With r2SCAN, we obtain for K migration by the vacancy mechanism in KI (rock-salt, charge -1) an E$_{m}$ (shortest jump, 5.02 Å) of 0.60 eV.
With r2SCAN+rVV10 with HSE06 band edges, we obtain for interstitial Cl in Cs2NaErCl6 in Fm-3m (in the growth that favours it most) an energy of defect formation with the Fermi level at the gap centre of 0.89 eV.